* U2In3Sn3 in Pmmm: r²SCAN average Bader volume per U atom 23.6 Å³, average Bader volume per In atom 24.5 Å³, average Bader volume per Sn atom 27.1 Å³
* Ca2ZnAsP in P21/m: r²SCAN distance between the nearest zinc and phosphorus atoms 2.40 angstrom, distance between the nearest zinc and arsenic atoms 2.54 angstrom, distance between the nearest calcium and phosphorus atoms 2.86 angstrom
* PrRu4P12 in Im-3: r²SCAN Pr 5d projected DOS at the Fermi level (states/eV per Pr atom) 0.072, Ru 4d projected DOS at the Fermi level (states/eV per Ru atom) 0.21, P 3p projected DOS at the Fermi level (states/eV per P atom) 0.24
* K3MgCd2Cl9 in P-3m1: r2SCAN+rVV10 shifted to the HSE06 gap photon energy at which the direct absorption coefficient reaches 1 μm⁻¹ 4.66 eV, calculated E_onset − E_g 0.47 eV, photon energy at which the direct absorption coefficient reaches 10 μm⁻¹ 6.69 eV, linear absorption coefficient (direct transitions, 589 nm) 0.00 per μm, ideal solar cell efficiency for a 0.5 μm thick absorber with direct absorption only 0.0 %
* Ta3W2Mo in P4/mmm: r²SCAN formation energy -0.13 eV per atom
* RaSr2Mn2Si4O14 in C2: r2SCAN+U K/μ 2.39, longitudinal elastic wave velocity (v_l) 5.87 km/s, shear-wave speed c_s 3.04 km/s, mean sound speed 3.41 km/s, Debye temperature θ_D 432 K, minimum phonon thermal conductivity 1.2 W/mK
* La2ZrN2Te2 in I4/mmm: r2SCAN+SOC depth of the split-off band below the valence-band maximum 0.56 eV, VB spin splitting 0.00 meV, spin-splitting coefficient α_VB 0.00 eV Å, spin-splitting energy ΔE (CB) 0.00 meV, spin-splitting coefficient α for conduction electrons 0.00 eV Å
* K2Hg3Si2S8 in C2: r2SCAN+rVV10 volume per atom 24.9 Å3/atom